Relaxed structures from a DFT study of the aqueous cleavage of the Ge-Ge bond of GeH2(GeH3)-GeH3 (a cluster model of germanium) by water; 1 further explicit water

They can include metastable forms and fragments. Learned potentials proposed many of the starting structures.

The reactants' complex (3 Ge, 12 H and 2 O atoms, singlet), relaxed in B3LYP-D4 in a continuum of water:
17
pbc="F F F"
Ge -0.426 -0.398 -2.511
Ge -1.356 -0.559 -0.266
Ge -1.052 1.508 0.988
O 2.447 -0.046 0.305
O 1.323 -1.123 2.632
H -0.924 0.883 -3.213
H -0.832 -1.611 -3.376
H 1.117 -0.344 -2.462
H -0.708 -1.747 0.479
H -2.87 -0.859 -0.365
H -2.052 2.573 0.488
H -1.287 1.297 2.498
H 0.37 2.077 0.798
H 2.093 -0.474 -0.492
H 2.06 0.844 0.281
H 1.71 -0.769 1.799
H 0.387 -1.251 2.416

The products' complex (3 Ge, 12 H and 2 O atoms, singlet), relaxed in B3LYP-D4 in a continuum of water:
17
pbc="F F F"
Ge 1.258 -1.308 0.978
Ge 2.016 0.762 -0.065
Ge -2.493 0.472 0.907
O 0.715 1.397 -1.209
O -0.21 -0.72 -2.734
H 2.459 -2.016 1.636
H 0.197 -1.018 2.055
H 0.652 -2.24 -0.089
H 3.202 0.567 -1.026
H 2.305 1.896 0.939
H -2.68 -0.156 2.298
H -3.818 1.108 0.447
H -2.063 -0.608 -0.097
H -1.409 1.562 0.985
H 0.103 0.052 -2.205
H -0.178 -1.459 -2.108
H -0.057 1.71 -0.711
